DFT results

- HfMnIr2 in Fm-3m: r2SCAN meta-GGA formation energy per atom -0.81 eV per atom
- Na2CaCdSb2 in Pmc21: r2SCAN meta-GGA formation energy per atom -0.75 eV per atom
- SrCaAl in Pnma: r2SCAN meta-GGA formation energy per atom -0.14 eV per atom
- HfOsSi in F-43m: DFT-LDA formation energy per atom -0.28 eV per atom